With r2SCAN+rVV10, we obtain for ordered GeSe0.75Te0.25 in Pm (-0.8% uniaxial strain along [010]) a lattice constant a of 4.625 Å, a lattice constant b of 3.858 Å, a lattice constant c of 11.15 Å, a density of 5.468 g/cm³, a mean distance to the nearest neighbour of 2.573 Å and a shortest distance from Se to its first shell of neighbours of 2.541 Å. With GGA-PBEsol, we obtain for Nb2CoIrNi8 in P-4m2 (+1.6% uniaxial strain along [100]) a net magnetic moment of 0.24 μB/atom. Calculations on FeCo4Ni2 in R3m with r2SCAN meta-GGA yield a net magnetic moment of 1.59 μB/atom. Calculations on CoPtNiSi3 in Pmm2 (+0.5% biaxial strain in the (100) plane) with DFT-LDA yield a density of states within about 0.2 eV of the Fermi level of 0.547 states/eV per atom.